{"formula": "Cs₃AuGe₄", "sg": "Pmmn", "case": "(1 0 0) face, slab thickness = 10.7 Å", "xc": "vdW-DF3-opt1", "remark": "doubtful: it includes the strain energy of another functional's geometry", "γ_surf [J m⁻²]": 0.4}
{"formula": "InGa₄NAs₄", "sg": "R3m", "case": "(112̄0) face, slab thickness = 7.8 Å", "xc": "PET-MAD-S 1.6 (machine-learned potential)", "γ_surf [J m⁻²]": 0.6}
{"formula": "BeAg₂SnSe₄", "sg": "I4̄", "case": "(1 0 0) face, slab thickness = 11.8 Å", "xc": "r2SCAN", "γ_surf [J m⁻²]": 0.7}
{"formula": "Hf₄PdCu", "sg": "P4/mmm", "case": "(1 1 0) face, slab thickness = 4.5 Å", "xc": "PBEsol", "γ_surf [J m⁻²]": 2.0}
{"formula": "CaHSBr", "sg": "P6₃mc", "case": "(112̄0) face, slab thickness = 10.8 Å", "xc": "r2SCAN", "γ_surf [J m⁻²]": 0.4}
{"formula": "La2PdAl6", "sg": "P-3m1", "case": "(10-10) surface, 15.7 Å film", "xc": "PBEsol", "γ_surf [J m⁻²]": 1.1}
{"formula": "ordered Ta₂Ga₀.₅Al₀.₅C", "sg": "P6̄m2", "case": "(112̄0) face, slab thickness = 4.6 Å", "xc": "PET-OMAD-S (machine-learned potential)", "γ_surf [J m⁻²]": 2.8}
{"formula": "Pd₂B", "sg": "Pnnm", "case": "(0 0 1) face, slab thickness = 7.8 Å", "xc": "PBEsol", "γ_surf [J m⁻²]": 2.2}
{"formula": "ordered CdS₀.₂Te₀.₈", "sg": "R3m", "case": "(112̄0) face, slab thickness = 9.0 Å", "xc": "r2SCAN", "γ_surf [J m⁻²]": 0.2}
{"formula": "NaTlO₂", "sg": "I4₁/amd", "case": "(1 0 1) face, slab thickness = 12.8 Å", "xc": "WC", "remark": "doubtful: it includes the strain energy of another functional's geometry", "γ_surf [J m⁻²]": 0.6}
{"formula": "zinc-blende InP", "case": "(1 1 0) face, slab thickness = 14.5 Å", "xc": "WC", "remark": "doubtful: it includes the strain energy of another functional's geometry", "γ_surf [J m⁻²]": 0.7, "observed": "surface energy = 0.86 J/m² ((110) face, fracture surface energy)"}
{"formula": "Ti2Cu3Si", "sg": "P63/mmc", "case": "(10-10) surface, 12.6 Å film", "xc": "PET-OMat-S (machine-learned potential)", "γ_surf [J m⁻²]": 1.9}
{"formula": "RbLiSnF₆", "sg": "P312", "case": "(112̄0) face, slab thickness = 10.8 Å", "xc": "HSE12", "remark": "doubtful: it includes the strain energy of another functional's geometry", "γ_surf [J m⁻²]": 0.7}
{"formula": "Pt₆Zn₈Al", "sg": "R3̄", "case": "(101̄1) face, slab thickness = 11.7 Å", "xc": "r2SCAN", "γ_surf [J m⁻²]": 1.4}
{"formula": "Co₂Ge", "sg": "Pnma", "case": "(1 0 0) face, slab thickness = 4.9 Å", "xc": "r2SCAN", "γ_surf [J m⁻²]": 1.1}
{"formula": "SrPdAuSi₂", "sg": "I4̄m2", "case": "(1 0 0) face, slab thickness = 8.7 Å", "xc": "r2SCAN", "γ_surf [J m⁻²]": 1.0}
{"formula": "La₂PtAl", "sg": "R3m", "case": "(112̄0) face, slab thickness = 13.6 Å", "xc": "optPBE-vdW", "remark": "doubtful: it includes the strain energy of another functional's geometry", "γ_surf [J m⁻²]": 1.1}
{"formula": "Ti₅Fe₄Ga", "sg": "P4/mmm", "case": "(1 0 1) face, slab thickness = 5.7 Å", "xc": "PBEsol", "γ_surf [J m⁻²]": 2.8}
{"formula": "Ag8Cu", "sg": "R-3", "case": "(0001) surface, 13.8 Å film", "xc": "PBEsol", "γ_surf [J m⁻²]": 1.0}
{"formula": "VPd₂Au", "sg": "R3m", "case": "(112̄0) face, slab thickness = 4.1 Å", "xc": "MACE-MPA-0 (machine-learned potential)", "γ_surf [J m⁻²]": 1.4}
{"formula": "InNiSb", "sg": "F-43m", "case": "(110) surface, 10.9 Å film", "xc": "SG4", "remark": "doubtful: it includes the strain energy of another functional's geometry", "γ_surf [J m⁻²]": 0.8}
{"formula": "Pt5Cu", "sg": "Cmmm", "case": "(010) surface, 5.8 Å film", "xc": "EAM (force field)", "γ_surf [J m⁻²]": 2.4}
{"formula": "Ta3WMo2", "sg": "P4/mmm", "case": "(101) surface, 9.1 Å film", "xc": "PBEsol", "γ_surf [J m⁻²]": 3.5}
{"formula": "Au₃Al₂", "sg": "Pnma", "case": "(1 0 0) face, slab thickness = 17.9 Å", "xc": "BLYP", "remark": "doubtful: it includes the strain energy of another functional's geometry", "γ_surf [J m⁻²]": 0.8}